Simulation summary

formula; symmetry; functional; conduction-band effective mass [m_0]
Ga7P4As3; R3, rhombohedral; revPBE; 0.08